Simulation summary

MoS4W [No. 187], -2% uniaxial strain along [11-20] | optB88-vdW (remark: doubtful) | electron effective mass m*: 0.62 m₀